Relaxed structures from a DFT study of these cases:
- a Si dangling bond (backed by three N) with added O near the interface of Si3N4 on the polar faces of GaN
- a Si dangling bond (backed by three N) near the interface of Si3N4 on the polar faces of GaN

They can include metastable forms and reference structures, such as a clean host or a free molecule. Learned potentials proposed many of the starting structures, and made any amorphous part.

A periodic cell (Ga75H20N146OSi50, charge -1), relaxed in r2SCAN:
292
Lattice="11.4786 0 0 -0.4415 11.4701 0 -0.2932 -0.2245 23.9293" pbc="T T T"
H 7.199 10.334 0.022
N 10.138 1.223 0.447
N 0.003 6.625 0.552
N 9.157 4.406 0.698
N 6.08 5.022 0.704
N 6.967 1.977 0.801
N 3.809 2.7 0.845
N 2.142 8.85 0.833
N 10.514 9.632 0.781
N 4.283 11.086 0.793
N 1.663 0.424 0.858
N 0.725 3.548 0.853
N 3.014 5.766 0.885
N 8.274 7.363 0.914
N 5.234 8.083 0.894
N 7.391 10.413 1.01
Ga 8.717 2.498 1.243
Ga 10.106 7.835 1.339
Ga 9.207 10.969 1.31
Ga 6.503 0.282 1.446
Ga 0.375 1.666 1.367
Ga 5.662 3.192 1.377
Ga 10.925 4.875 1.422
Ga 7.802 5.568 1.427
Ga 4.71 6.273 1.395
Ga 1.748 7.026 1.368
Ga 0.816 10.173 1.385
Ga 3.352 0.888 1.464
Ga 2.548 4.072 1.464
Ga 6.967 8.621 1.544
Ga 3.892 9.334 1.491
N 0.333 1.737 3.344
N 8.777 2.504 3.265
N 5.632 3.27 3.346
N 10.946 4.832 3.342
N 10.082 7.845 3.304
N 9.199 10.937 3.293
N 6.512 0.201 3.4
N 3.454 0.946 3.411
N 2.546 3.997 3.408
N 7.846 5.551 3.356
N 4.79 6.318 3.375
N 1.668 7.091 3.355
N 3.887 9.364 3.412
N 0.793 10.12 3.362
N 6.979 8.616 3.453
Ga 6.99 2.004 3.945
Ga 1.661 0.447 3.987
Ga 10.068 1.236 3.989
Ga 3.884 2.736 4.019
Ga 0.78 3.507 3.997
Ga 9.184 4.271 3.969
Ga 6.078 5.035 4.008
Ga 3.002 5.804 3.972
Ga -0.076 6.603 4.013
Ga 8.326 7.335 4.001
Ga 5.208 8.082 4.049
Ga 2.101 8.861 4.021
Ga 10.508 9.645 3.969
Ga 7.435 10.429 3.998
Ga 4.326 11.156 4.054
N 6.991 1.992 5.92
N 9.197 4.277 5.922
N 3.006 5.805 5.939
N 8.327 7.344 5.944
N 10.511 9.648 5.929
N 1.672 0.458 5.959
N 10.076 1.225 5.952
N 3.889 2.745 5.97
N 0.793 3.511 5.951
N 6.1 5.034 5.951
N -0.083 6.583 5.959
N 5.212 8.096 5.984
N 2.115 8.876 5.968
N 7.439 10.416 5.951
N 4.329 11.161 5.996
Ga 6.547 0.213 6.592
Ga 3.432 0.968 6.617
Ga 0.363 1.733 6.621
Ga 8.746 2.496 6.58
Ga 5.659 3.246 6.588
Ga 2.563 4.024 6.595
Ga 10.963 4.789 6.586
Ga 7.868 5.554 6.556
Ga 4.769 6.299 6.591
Ga 1.698 7.085 6.588
Ga 10.086 7.879 6.593
Ga 6.991 8.626 6.568
Ga 3.881 9.372 6.607
Ga 0.792 10.151 6.615
Ga 9.2 10.913 6.606
N 8.75 2.501 8.531
N 5.658 3.239 8.537
N 10.984 4.791 8.536
N 7.872 5.566 8.492
N 4.781 6.288 8.536
N 1.709 7.089 8.527
N 10.1 7.907 8.54
N 6.992 8.63 8.51
N 3.886 9.36 8.543
N 6.541 0.2 8.551
N 3.437 0.971 8.569
N 0.378 1.733 8.59
N 2.57 4.02 8.551
N 0.804 10.15 8.581
N 9.206 10.913 8.564
Ga 9.198 4.303 9.128
Ga -0.064 6.602 9.13
Ga 8.329 7.354 9.116
Ga 5.229 8.082 9.13
Ga 10.078 1.231 9.193
Ga 6.985 1.984 9.188
Ga 3.89 2.754 9.22
Ga 0.828 3.518 9.243
Ga 6.122 5.018 9.156
Ga 3.007 5.8 9.195
Ga 2.125 8.863 9.212
Ga 7.435 10.402 9.184
Ga 4.312 11.147 9.171
Ga 1.697 0.445 9.274
Ga 10.536 9.681 9.282
N 9.199 4.343 11.049
N -0.066 6.635 11.044
N 8.349 7.374 11.027
N 10.062 1.246 11.131
N 6.143 4.984 11.104
N 3.005 5.804 11.136
N 5.252 8.046 11.058
N 7.427 10.402 11.149
N 4.279 11.102 11.102
N 1.708 0.432 11.24
N 6.993 1.968 11.152
N 3.895 2.761 11.17
N 0.833 3.533 11.239
N 2.142 8.841 11.16
N 10.547 9.743 11.309
Ga 6.474 0.164 11.718
Ga 8.775 2.568 11.7
Ga 10.963 4.87 11.656
Ga 7.872 5.623 11.721
Ga 4.796 6.252 11.701
Ga 10.094 7.897 11.737
Ga 7.006 8.589 11.689
Ga 3.935 9.287 11.726
Ga 0.353 1.715 11.849
Ga 5.665 3.219 11.784
Ga 1.67 7.056 11.795
Ga 3.476 0.964 11.864
Ga 2.612 4.059 11.945
Ga 9.126 11.004 11.87
Ga 0.923 10.115 12.003
H 3.678 1.093 13.43
H 0.224 1.519 13.385
N 8.968 2.949 13.549
N 6.126 0.03 13.553
N 10.812 5.198 13.586
N 8.096 5.768 13.635
N 5.029 6.109 13.589
N 10.007 7.813 13.634
N 7.009 8.284 13.571
N 1.4 7.143 13.703
N 4.072 8.704 13.681
N 2.977 4.29 13.811
N 9.051 -0.01 13.927
N 5.601 3.138 13.869
N 1.547 9.841 13.919
H 0.004 4.532 14.008
H 6.575 3.393 14.076
Si 9.172 4.57 14.088
H 4.272 9.632 14.085
Si 8.411 7.413 14.156
Si 5.508 7.627 14.162
Si -0.199 6.835 14.271
Si 4.582 4.667 14.384
Si 2.383 8.37 14.42
H 0.494 2.661 14.47
H 9.346 10.959 14.478
Si 5.649 1.352 14.609
Si 6.984 11.176 14.621
Si 8.872 1.714 14.714
N 0.584 3.412 15.157
N 7.3 1.376 15.294
Si 2.21 3.927 15.294
Si 0.913 10.586 15.261
N 1.537 0.796 15.51
N 10.685 10.63 15.687
N 9.237 4.319 15.753
N 4.683 0.477 15.894
N 10.135 1.831 15.904
N 3.391 2.747 15.856
N 5.703 7.667 15.854
N 8.479 7.833 15.869
N 6.621 10.174 15.924
N -0.359 6.771 16.026
N 4.756 4.833 16.11
N 2.796 8.133 16.056
Si 10.651 3.454 16.184
Si -0.081 0.787 16.294
Si 3.038 1.185 16.278
H 9.064 5.099 16.373
N 2.006 5.255 16.417
Si 7.039 8.574 16.437
Si 4.347 7.921 16.818
Si 9.823 7.551 16.912
N 1.302 10.016 16.912
Si 5.276 10.853 16.909
Si 4.556 3.357 17.002
H 6.448 2.069 17.108
Si 0.558 5.735 17.164
Si 3.505 5.456 17.28
Si -0.345 10.172 17.307
N 4.258 9.583 17.489
N -0.37 4.188 17.631
Si 2.541 9.128 17.595
N 5.703 2.353 17.746
H 6.865 5.989 17.828
N 2.586 1.359 17.918
N -0.14 0.292 18.012
N 3.969 6.845 18.027
N 10.328 8.882 17.951
N 9.448 6.401 18.117
N 7.072 8.739 18.149
N 6.841 0.095 18.18
N 3.524 4.01 18.223
H 2.059 0.608 18.338
N 0.691 6.687 18.627
H 8.732 2.143 18.723
Si 7.961 5.957 18.81
Si 2.722 2.726 18.94
Si 7.357 10.33 18.886
N 9.666 2.187 19.122
Si 10.098 3.868 19.073
Si 5.886 1.235 19.167
Si 10.359 0.654 19.416
N 8.393 4.403 19.388
Si 10.633 6.485 19.406
N 2.129 8.843 19.35
N 8.975 10.641 19.499
Si 6.464 8.084 19.697
Si 10.111 9.265 19.65
Si 1.747 7.221 19.934
N 4.975 -0.155 19.975
N 3.918 2.189 20.044
N 1.387 3.016 20.022
N 10.983 4.942 20.105
N 5.494 4.774 20.223
N 7.49 6.841 20.238
N 9.909 7.738 20.329
N 6.638 9.711 20.321
N 6.481 2.379 20.408
N 4.903 7.898 20.369
N 2.132 0.286 20.509
Si 7.134 3.99 20.469
N 2.668 5.839 20.454
N -0.039 9.862 20.614
Si 1.707 10.024 20.593
Si 1.185 4.64 20.681
Si 4.459 6.186 20.737
Si 3.772 0.664 20.792
Si 4.964 3.233 20.773
Si 4.78 9.682 20.84
N 10.983 0.92 21.139
Si 1.13 1.569 21.061
H -0.397 10.676 21.127
Si 8.686 7.347 21.463
H 0.172 8.184 21.497
N 0.721 7.328 21.563
N 3.12 9.831 21.712
Si 7.253 10.055 21.917
N 8.361 0.248 22.142
N 7.318 4.331 22.209
N 8.206 8.716 22.332
H 7.543 0.808 22.407
N 4.498 3.517 22.405
N 0.767 4.798 22.375
N 9.538 6.004 22.365
O 4.987 6.124 22.353
N 5.529 10.127 22.431
N 4.036 0.887 22.476
Si 9.786 1.24 22.492
N 10.08 3.016 22.529
N 1.637 2.253 22.569
Si -0.167 6.221 22.648
Si 8.935 4.394 22.853
Si 5.676 4.718 22.888
Si 4.033 10.788 22.969
Si 3.388 2.345 23.056
Si 0.344 3.32 23.059
H 1.908 8.621 23.739
H 10.149 9.387 23.688
H 7.934 7.316 23.833
H 4.973 7.859 23.8

A periodic cell (Ga75H20N146OSi50, charge -1), relaxed in r2SCAN:
292
Lattice="11.4786 0 0 -0.4415 11.4701 0 -0.2932 -0.2245 23.9293" pbc="T T T"
H 7.367 10.356 0.022
N 10.145 1.223 0.451
N 0.01 6.628 0.548
N 9.159 4.407 0.7
N 6.082 5.025 0.692
N 6.969 1.979 0.787
N 3.816 2.702 0.847
N 10.527 9.64 0.799
N 4.27 11.089 0.797
N 1.672 0.428 0.86
N 0.736 3.555 0.858
N 3.031 5.783 0.879
N 8.286 7.371 0.927
N 5.257 8.142 0.863
N 2.149 8.859 0.852
N 7.423 10.422 1.024
Ga 8.716 2.504 1.254
Ga 4.734 6.388 1.316
Ga 10.11 7.842 1.349
Ga 6.513 0.279 1.438
Ga 0.388 1.674 1.377
Ga 5.67 3.207 1.381
Ga 10.93 4.881 1.425
Ga 7.798 5.581 1.427
Ga 1.763 7.034 1.372
Ga 0.835 10.175 1.404
Ga 9.23 10.973 1.355
Ga 3.353 0.895 1.49
Ga 2.572 4.098 1.468
Ga 6.921 8.612 1.541
Ga 3.939 9.29 1.499
N 0.341 1.745 3.349
N 8.782 2.508 3.268
N 5.641 3.274 3.346
N 10.95 4.837 3.344
N 10.094 7.851 3.313
N 9.215 10.948 3.321
N 6.518 0.205 3.393
N 3.459 0.957 3.425
N 2.554 4.006 3.409
N 7.852 5.556 3.356
N 4.795 6.323 3.364
N 1.674 7.098 3.36
N 3.881 9.383 3.439
N 0.798 10.13 3.376
N 7.003 8.63 3.471
Ga 6.993 2.006 3.947
Ga 1.666 0.454 4
Ga 10.077 1.247 4.002
Ga 3.891 2.748 4.023
Ga 0.79 3.517 3.998
Ga 9.186 4.279 3.969
Ga 6.075 5.05 3.998
Ga 3.022 5.818 3.962
Ga -0.065 6.608 4.017
Ga 8.332 7.344 4.002
Ga 5.217 8.089 4.024
Ga 2.11 8.868 4.028
Ga 10.518 9.647 3.984
Ga 7.442 10.432 4.005
Ga 4.332 11.159 4.06
N 6.996 1.997 5.922
N 9.202 4.281 5.925
N 6.105 5.038 5.949
N 3.011 5.811 5.94
N 10.517 9.653 5.942
N 1.676 0.465 5.97
N 10.082 1.233 5.963
N 3.894 2.752 5.974
N 0.799 3.517 5.954
N -0.078 6.587 5.965
N 8.335 7.347 5.95
N 5.218 8.102 5.979
N 2.116 8.881 5.979
N 7.444 10.426 5.96
N 4.335 11.171 6.004
Ga 6.551 0.219 6.597
Ga 3.439 0.975 6.62
Ga 0.37 1.741 6.627
Ga 8.75 2.502 6.582
Ga 5.665 3.255 6.586
Ga 2.569 4.034 6.593
Ga 10.967 4.794 6.586
Ga 7.872 5.559 6.555
Ga 4.775 6.308 6.583
Ga 1.704 7.088 6.589
Ga 10.09 7.881 6.598
Ga 6.993 8.63 6.561
Ga 3.889 9.375 6.601
Ga 0.798 10.156 6.623
Ga 9.205 10.918 6.61
N 8.752 2.504 8.536
N 5.662 3.243 8.539
N 10.986 4.794 8.539
N 7.875 5.57 8.495
N 4.784 6.292 8.535
N 1.712 7.092 8.532
N 10.103 7.911 8.546
N 6.996 8.634 8.511
N 3.889 9.364 8.544
N 6.544 0.204 8.558
N 3.44 0.976 8.574
N 0.382 1.738 8.597
N 2.572 4.024 8.553
N 0.808 10.156 8.59
N 9.21 10.917 8.57
Ga 9.2 4.307 9.128
Ga -0.061 6.606 9.131
Ga 8.33 7.358 9.115
Ga 5.233 8.086 9.126
Ga 10.081 1.235 9.195
Ga 6.988 1.987 9.188
Ga 3.893 2.759 9.218
Ga 0.831 3.523 9.243
Ga 6.124 5.023 9.152
Ga 3.011 5.805 9.192
Ga 2.129 8.866 9.211
Ga 7.438 10.404 9.182
Ga 4.315 11.149 9.169
Ga 1.701 0.45 9.278
Ga 10.539 9.684 9.283
N -0.066 6.638 11.048
N 8.349 7.376 11.03
N 10.064 1.249 11.134
N 9.2 4.344 11.052
N 6.144 4.987 11.103
N 3.006 5.806 11.137
N 5.253 8.048 11.059
N 4.28 11.104 11.104
N 1.712 0.437 11.249
N 6.994 1.968 11.155
N 3.896 2.764 11.171
N 0.833 3.536 11.241
N 2.142 8.843 11.163
N 7.429 10.402 11.15
N 10.549 9.745 11.314
Ga 6.476 0.163 11.715
Ga 8.775 2.569 11.699
Ga 10.963 4.872 11.654
Ga 7.872 5.625 11.719
Ga 4.797 6.255 11.698
Ga 10.093 7.899 11.738
Ga 7.005 8.591 11.69
Ga 3.935 9.289 11.723
Ga 5.667 3.222 11.78
Ga 1.671 7.058 11.794
Ga 3.483 0.968 11.863
Ga 0.354 1.718 11.851
Ga 2.612 4.062 11.94
Ga 9.127 11.005 11.866
Ga 0.924 10.117 12.001
H 3.713 1.105 13.433
H 0.22 1.524 13.388
N 6.122 0.017 13.551
N 8.963 2.948 13.551
N 10.807 5.197 13.586
N 8.092 5.767 13.636
N 5.026 6.109 13.589
N 10.003 7.813 13.638
N 7.005 8.285 13.576
N 1.398 7.141 13.704
N 4.068 8.702 13.684
N 2.974 4.287 13.81
N 9.043 -0.01 13.93
N 5.597 3.137 13.867
N 1.544 9.838 13.923
H 0.001 4.531 14.005
H 6.571 3.389 14.079
Si 9.167 4.569 14.087
H 4.269 9.632 14.084
Si 8.407 7.412 14.155
Si 5.503 7.626 14.162
Si -0.203 6.833 14.268
Si 4.579 4.665 14.378
Si 2.379 8.367 14.419
H 0.486 2.66 14.461
H 9.339 10.958 14.478
Si 5.634 1.344 14.594
Si 6.978 11.172 14.621
Si 8.861 1.71 14.713
N 0.58 3.405 15.155
N 7.286 1.372 15.29
Si 2.206 3.921 15.288
Si 0.902 10.579 15.262
N 1.526 0.788 15.513
N 10.674 10.624 15.688
N 9.233 4.317 15.753
N 4.672 0.467 15.889
N 10.124 1.827 15.907
N 3.385 2.738 15.853
N 5.696 7.666 15.858
N 8.472 7.827 15.873
N 6.616 10.173 15.932
N -0.363 6.767 16.026
N 4.75 4.829 16.107
N 2.791 8.128 16.059
Si 10.646 3.449 16.178
Si -0.093 0.781 16.293
Si 3.031 1.176 16.27
H 9.065 5.098 16.373
N 2.004 5.247 16.416
Si 7.032 8.571 16.438
Si 4.341 7.913 16.822
Si 9.817 7.542 16.91
N 1.288 10.006 16.916
Si 5.262 10.847 16.903
Si 4.555 3.351 16.99
H 6.448 2.06 17.097
Si 0.556 5.729 17.159
Si 3.502 5.446 17.278
Si -0.359 10.165 17.306
N 4.248 9.577 17.497
N -0.371 4.178 17.627
Si 2.53 9.121 17.59
N 5.704 2.35 17.735
H 6.861 5.989 17.83
N 2.583 1.337 17.915
N -0.154 0.281 18.017
N 3.965 6.833 18.029
N 10.309 8.879 17.95
N 9.447 6.391 18.117
N 6.806 0.089 18.189
N 3.523 3.995 18.218
N 7.062 8.739 18.157
H 2.024 0.599 18.316
N 0.689 6.685 18.62
H 8.729 2.136 18.724
Si 7.96 5.947 18.808
Si 2.735 2.704 18.931
Si 7.333 10.332 18.886
N 9.662 2.179 19.126
Si 10.098 3.859 19.068
Si 5.857 1.247 19.168
Si 10.35 0.647 19.422
N 8.397 4.395 19.384
Si 10.638 6.469 19.402
N 2.13 8.835 19.356
N 8.953 10.634 19.516
Si 10.095 9.252 19.646
Si 6.466 8.075 19.699
Si 1.742 7.207 19.934
N 3.978 2.139 19.991
N 1.425 2.998 20.036
N 4.536 11.264 20.028
N 10.995 4.925 20.098
N 5.499 4.748 20.191
N 7.489 6.833 20.24
N 9.912 7.722 20.323
N 6.617 9.714 20.334
N 6.496 2.36 20.408
N 2.665 5.821 20.442
N 4.897 7.88 20.36
N 2.127 0.274 20.514
Si 7.142 3.973 20.466
N -0.059 9.858 20.607
Si 1.68 10.01 20.59
Si 1.196 4.628 20.682
Si 4.456 6.151 20.723
Si 3.765 0.645 20.789
Si 4.978 3.215 20.765
Si 4.723 9.628 20.803
N 10.977 0.91 21.145
Si 1.127 1.559 21.071
H -0.414 10.673 21.121
Si 8.701 7.316 21.459
H 0.168 8.167 21.489
N 0.723 7.316 21.554
N 3.088 9.801 21.73
Si 7.343 10.044 21.874
N 8.351 0.235 22.162
N 7.322 4.32 22.2
O 4.987 6.089 22.316
N 8.24 8.708 22.313
N 4.496 3.496 22.387
N 0.773 4.788 22.371
N 9.545 5.989 22.359
H 7.543 0.774 22.498
N 4.033 0.877 22.469
Si 9.792 1.238 22.518
N 10.085 3.01 22.532
N 5.491 9.978 22.488
N 1.638 2.24 22.576
Si -0.156 6.212 22.657
Si 8.935 4.384 22.859
Si 5.678 4.709 22.888
H 5.411 9.095 23.045
Si 3.919 10.781 22.997
Si 3.386 2.344 23.067
Si 0.351 3.316 23.07
H 10.171 9.407 23.707
H 7.928 7.302 23.848
H 1.923 8.621 23.76

A periodic cell (Ga75H20N146OSi50, net moment 1 μB), relaxed in r2SCAN:
292
Lattice="11.4786 0 0 -0.4415 11.4701 0 -0.2932 -0.2245 23.9293" pbc="T T T"
H 7.264 10.282 0.028
N 10.165 1.237 0.442
N 0.034 6.631 0.544
N 9.195 4.4 0.684
N 1.68 0.436 0.841
N 6.998 1.938 0.795
N 3.835 2.708 0.833
N 0.771 3.573 0.835
N 6.186 4.878 0.778
N 2.166 8.871 0.829
N 10.533 9.633 0.78
N 4.296 11.107 0.782
Ga 4.881 6.351 0.877
N 8.286 7.342 0.928
N 5.28 8.223 0.88
N 3.058 5.796 0.979
N 7.434 10.405 1.015
Ga 8.732 2.494 1.248
Ga 10.109 7.841 1.341
Ga 9.236 10.981 1.318
Ga 6.533 0.257 1.448
Ga 0.395 1.678 1.36
Ga 5.7 3.14 1.421
Ga 10.945 4.871 1.42
Ga 1.721 7.096 1.404
Ga 0.826 10.192 1.385
Ga 3.369 0.896 1.456
Ga 2.576 4.013 1.489
Ga 7.845 5.539 1.466
Ga 3.905 9.375 1.52
Ga 7.015 8.627 1.584
N 0.352 1.746 3.336
N 8.791 2.504 3.268
N 10.96 4.831 3.338
N 4.781 6.325 3.275
N 1.683 7.09 3.348
N 10.098 7.846 3.305
N 9.216 10.94 3.299
N 6.527 0.192 3.403
N 3.464 0.95 3.406
N 5.644 3.245 3.375
N 2.565 4.012 3.402
N 7.869 5.548 3.383
N 3.891 9.377 3.427
N 0.804 10.124 3.358
N 6.999 8.612 3.479
Ga 1.674 0.451 3.99
Ga 10.085 1.239 3.994
Ga 7.008 1.993 3.963
Ga 3.9 2.73 4.033
Ga 0.791 3.513 4.002
Ga 9.196 4.265 3.984
Ga 6.06 5.051 3.957
Ga 3.052 5.822 3.968
Ga -0.069 6.599 4.018
Ga 8.342 7.329 4.02
Ga 5.207 8.058 4.015
Ga 2.112 8.873 4.03
Ga 10.52 9.646 3.976
Ga 7.45 10.428 4.014
Ga 4.34 11.163 4.065
N 7.002 1.987 5.932
N 9.209 4.274 5.933
N 6.1 5.038 5.925
N 3.014 5.807 5.935
N 10.522 9.646 5.935
N 1.68 0.456 5.96
N 10.088 1.224 5.956
N 3.891 2.744 5.977
N 0.804 3.512 5.951
N -0.072 6.583 5.959
N 8.339 7.343 5.958
N 5.217 8.092 5.967
N 2.119 8.874 5.97
N 7.448 10.416 5.963
N 4.336 11.163 6.004
Ga 7.867 5.55 6.549
Ga 6.554 0.211 6.603
Ga 3.438 0.966 6.625
Ga 0.374 1.732 6.625
Ga 8.757 2.492 6.587
Ga 5.668 3.253 6.578
Ga 2.571 4.028 6.599
Ga 10.971 4.789 6.591
Ga 4.779 6.301 6.588
Ga 1.707 7.083 6.593
Ga 10.095 7.878 6.603
Ga 6.992 8.622 6.565
Ga 3.892 9.367 6.604
Ga 0.8 10.151 6.624
Ga 9.21 10.911 6.612
N 8.755 2.497 8.538
N 5.662 3.24 8.533
N 10.988 4.791 8.541
N 7.872 5.564 8.49
N 4.783 6.288 8.538
N 1.713 7.087 8.532
N 10.105 7.904 8.55
N 6.99 8.626 8.512
N 3.888 9.355 8.544
N 6.543 0.195 8.562
N 3.44 0.967 8.578
N 0.385 1.728 8.596
N 2.572 4.02 8.555
N 0.812 10.148 8.593
N 9.211 10.909 8.57
Ga 9.198 4.302 9.125
Ga -0.058 6.601 9.139
Ga 8.327 7.352 9.115
Ga 5.23 8.081 9.137
Ga 10.082 1.228 9.197
Ga 6.987 1.981 9.185
Ga 3.894 2.752 9.214
Ga 0.829 3.515 9.242
Ga 6.123 5.018 9.153
Ga 3.011 5.801 9.198
Ga 2.131 8.858 9.221
Ga 7.439 10.395 9.186
Ga 4.313 11.139 9.175
Ga 1.702 0.443 9.286
Ga 10.541 9.679 9.286
N 9.196 4.341 11.049
N 8.342 7.375 11.031
N 10.061 1.242 11.135
N 6.139 4.984 11.105
N 3.004 5.801 11.143
N -0.06 6.634 11.057
N 5.244 8.046 11.074
N 4.274 11.092 11.11
N 6.99 1.961 11.153
N 3.894 2.757 11.169
N 0.826 3.527 11.238
N 2.145 8.831 11.178
N 7.428 10.392 11.154
N 1.714 0.427 11.267
N 10.552 9.741 11.317
Ga 6.474 0.155 11.712
Ga 8.771 2.565 11.696
Ga 10.958 4.867 11.653
Ga 7.869 5.622 11.716
Ga 4.796 6.251 11.706
Ga 10.089 7.895 11.731
Ga 6.997 8.585 11.703
Ga 5.665 3.217 11.774
Ga 1.675 7.049 11.817
Ga 3.931 9.281 11.752
Ga 3.487 0.963 11.863
Ga 0.348 1.712 11.854
Ga 2.603 4.052 11.925
Ga 9.124 10.999 11.868
Ga 0.928 10.101 12.011
H 3.757 1.115 13.441
H 0.204 1.524 13.391
N 6.105 -0.008 13.544
N 8.947 2.947 13.549
N 10.796 5.195 13.585
N 8.084 5.771 13.632
N 5.015 6.098 13.601
N 10 7.815 13.629
N 6.986 8.277 13.592
N 1.405 7.119 13.74
N 4.062 8.675 13.744
N 2.952 4.272 13.799
N 9.029 -0.013 13.929
N 5.581 3.13 13.863
H -0.012 4.531 14.004
N 1.57 9.805 13.959
H 6.553 3.379 14.082
Si 9.152 4.568 14.082
Si 8.404 7.415 14.15
H 4.264 9.613 14.127
Si 5.498 7.605 14.198
Si -0.215 6.831 14.265
Si 4.559 4.645 14.357
H 0.45 2.658 14.455
Si 2.388 8.326 14.485
H 9.327 10.959 14.479
Si 5.602 1.322 14.574
Si 6.962 11.166 14.614
Si 8.839 1.708 14.709
N 0.555 3.396 15.157
N 7.26 1.365 15.275
Si 2.179 3.901 15.27
Si 0.897 10.589 15.251
N 1.523 0.797 15.498
N 9.208 4.323 15.75
N 10.672 10.636 15.677
N 3.372 2.729 15.844
N 4.659 0.448 15.899
N 10.1 1.83 15.906
N 5.698 7.639 15.909
N 8.474 7.851 15.857
N 6.593 10.165 15.922
N -0.381 6.782 16.015
N 4.713 4.825 16.088
Si 10.616 3.454 16.178
N 2.809 8.028 16.173
Si -0.1 0.797 16.277
Si 3.023 1.167 16.273
H 9.045 5.112 16.362
N 1.961 5.247 16.403
Si 7.043 8.581 16.442
Si 9.811 7.577 16.9
Si 4.381 7.911 16.911
N 1.292 10.019 16.893
Si 5.275 10.855 16.917
Si 4.544 3.331 16.977
H 6.432 2.052 17.065
Si 3.456 5.384 17.213
Si 0.508 5.745 17.154
Si -0.36 10.19 17.298
N 4.252 9.568 17.525
N 11.079 4.202 17.619
Si 2.516 9.159 17.599
N 5.701 2.35 17.716
H 6.822 6.036 17.839
N 2.59 1.339 17.92
N 10.309 8.908 17.943
N -0.139 0.31 18.001
N 9.409 6.426 18.092
N 4.073 6.684 18.117
N 6.856 0.112 18.171
N 3.503 3.986 18.197
N 7.096 8.764 18.152
H 2.043 0.598 18.331
N 0.613 6.739 18.59
H 8.734 2.139 18.69
Si 7.937 5.986 18.799
Si 2.685 2.713 18.932
Si 7.377 10.356 18.881
N 9.652 2.2 19.124
Si 10.071 3.88 19.06
Si 5.912 1.265 19.153
N 8.368 4.423 19.345
N 2.111 8.841 19.334
Si 10.368 0.676 19.416
Si 10.577 6.502 19.378
N 8.986 10.665 19.503
Si 10.115 9.287 19.647
Si 6.51 8.123 19.717
Si 4.296 6.272 19.862
Si 1.617 7.259 19.938
N 4.984 -0.092 19.953
N 1.323 3.019 19.975
N 3.844 2.266 20.096
N 10.949 4.967 20.088
N 5.436 4.881 20.173
N 7.505 6.86 20.247
N 2.572 5.85 20.277
N 9.908 7.76 20.323
N 4.901 7.933 20.252
N 6.653 9.749 20.321
N 6.422 2.46 20.366
Si 7.116 4.037 20.436
N 2.145 0.306 20.503
Si 1.153 4.649 20.615
N -0.024 9.878 20.603
Si 1.722 10.05 20.585
Si 3.781 0.714 20.789
Si 4.911 3.339 20.756
Si 4.788 9.714 20.806
N 10.994 0.929 21.135
Si 1.136 1.585 21.053
H -0.383 10.691 21.119
Si 8.695 7.372 21.474
H 0.173 8.228 21.524
N 0.714 7.363 21.567
N 3.139 9.854 21.68
Si 7.268 10.091 21.919
N 8.368 0.285 22.15
N 7.355 4.33 22.167
N 0.806 4.832 22.342
N 8.228 8.754 22.324
N 4.531 3.571 22.41
N 9.555 6.024 22.368
N 5.535 10.137 22.409
H 7.569 0.822 22.508
N 4.063 0.907 22.469
Si 9.808 1.256 22.494
N 1.672 2.285 22.541
N 10.127 3.036 22.517
Si -0.16 6.236 22.641
Si 8.961 4.399 22.836
Si 5.765 4.718 22.941
O 5.154 6.194 22.865
Si 3.434 2.376 23.037
Si 0.382 3.344 23.038
Si 4.05 10.808 22.959
H 1.937 8.646 23.737
H 10.157 9.395 23.688
H 7.91 7.265 23.847
H 5.088 8.15 23.8
